rev-vdW-DF2 run on Nb6Pt3CuNi2 (C2/m, no. 12), at 10 GPa finished: calculated E_gap = 0.0 eV
revM11 run on CuGaSTe (I2_12_12_1, no. 24) finished: calculated E_gap = 5.8 eV
HISS run on nickel arsenic sulfide (Pmn2_1, no. 31) finished: calculated E_gap = 0.0 eV
hybrid DFT (HSE06) run on Ti2TaMoNb2C6 (C2, no. 5), -0.5% biaxial strain in the (001) plane finished: calculated E_gap = 0.0 eV
PBEsol+DMFT run on GdMnCo4 (F-43m, no. 216) (remark: not the ground state; 4f levels left out) finished: calculated E_gap = 0.0 eV
DD-RSH-CAM run on Li6S2Se (I4/mmm, no. 139) finished: calculated E_gap = 4.9 eV
DFT-PBEsol run on HfTiC (Pmn21) finished: calculated E_gap = 0.0 eV
WC run on gallium monoxide (Imm2, no. 44) finished: calculated E_gap = 1.4 eV